monoclinic hafnium(IV) oxide [P2₁/c, No. 14], interstitial iridium atom (Irᵢ), total magnetic moment 2 μB for q = +5 and 1 μB for q = +4; HSE06 (remark: an unsure charge correction; such values missed their lab check); Franck–Condon relaxation energy in charge state +5 after a vertical transition from charge state +4 0.86 eV; Huang–Rhys factor on the q = +5 potential energy surface, starting from the q = +4 structure 22; effective mode energy in charge state +5, one-dimensional +5/+4 configuration coordinate 30 meV; Franck–Condon relaxation energy in charge state +4 after a vertical transition from charge state +5 0.93 eV; Huang–Rhys factor on the q = +4 potential energy surface, starting from the q = +5 structure 24; effective mode energy in charge state +4, one-dimensional +5/+4 configuration coordinate 31 meV